With PBEsol, we obtain for a neutral N vacancy (site 5 of 5) in Al6N5P in P3m1 (36-atom cell, from the pure elements) a formation energy of 5.78 eV.

Calculations on a neutral In-on-Al antisite in In2AlSb2As in P3m1 (24-atom cell, from the pure elements) with PET-OMAD-S (machine-learned potential) yield a formation energy of 0.21 eV.

With PBE, we obtain for a neutral Ge vacancy (next to 2 Ge and 2 Si) in Ge5Si in Cm (30-atom cell, Si-rich) a formation energy of 2.98 eV.

Calculations on the neutral Sn self-interstitial in ordered Si0.5Sn0.5 in F-43m (32-atom cell, Sn-rich) with r²SCAN yield a formation energy of 3.73 eV.

Calculations on the neutral S vacancy (site 2 of 4) in TaMo2ReS8 in Pmm2 (24-atom cell, from the pure elements) with LDA (remark: doubtful: it includes the strain energy of another functional's geometry) yield a formation energy of 3.80 eV.

Calculations on the neutral Nb vacancy in L12 NbCo3 in Pm-3m (32-atom cell, Co-rich) with MACE-MPA-0 (machine-learned potential) yield a formation energy of 2.84 eV.

Calculations on a neutral Ta-on-Y antisite in M'-YTaO4 (24-atom cell, from the pure elements) with PBEsol (remark: doubtful: it includes the strain energy of another functional's geometry) yield a formation energy of 5.84 eV.

Calculations on the neutral Si vacancy (site 1 of 2) in ordered Ge0.5Si2.5N4 in I-4 (28-atom cell, from the pure elements) with LDA yield a formation energy of 11.45 eV.

With MACE-MPA-0 (machine-learned potential), we obtain for the neutral Cu self-interstitial in ThCu2Si2 in I4/mmm (25-atom cell, from the pure elements) a formation energy of 3.36 eV.

With PBEsol, we obtain for a neutral In vacancy in YSc2InN4 in I-4m2 (under -0.75% of biaxial strain in the (001) plane, 40-atom cell, from the pure elements) a formation energy of 4.45 eV.

With MACE-MPA-0+D3(BJ) (machine-learned potential), we obtain for a neutral S-on-Se antisite (site 2 of 2) in SnSSe in P3m1 (24-atom cell, from the pure elements) a formation energy of -0.27 eV.

When Si (diamond, Fd-3m) is measured, the vacancy formation energy is 3.85 eV. Calculations on a neutral single vacancy in hexagonal diamond Si (36-atom cell, from the pure elements) with optB86b-vdW (remark: doubtful: it includes the strain energy of another functional's geometry) yield a formation energy of 3.31 eV.

Calculations on a neutral P-on-As antisite in In4P2AsSb in Pm (32-atom cell, from the pure elements) with PBE (remark: doubtful: it includes the strain energy of another functional's geometry) yield a formation energy of -0.07 eV.

Calculations on a neutral In-on-Sb antisite (site 1 of 2) in ordered InAs0.25Sb0.75 in P-4m2 (32-atom cell, from the pure elements) with SevenNet-l3i5 (machine-learned potential) yield a formation energy of 0.71 eV.

With PBEsol, we obtain for a neutral O interstitial in 6H-SiC in P6_3mc (48-atom cell, C-rich) (remark: doubtful) a formation energy of 0.84 eV.

Calculations on a neutral As-on-In antisite in InAl2P2As in Imm2 (30-atom cell, from the pure elements) with PBE (remark: doubtful: it includes the strain energy of another functional's geometry) yield a formation energy of 1.53 eV.